When NaNO2 (sodium nitrite) [Imm2] (gap: G0W0) is calculated with G₀W₀@r²SCAN, the theoretical least direct gap by G0W0, before the exciton is 7.23 eV.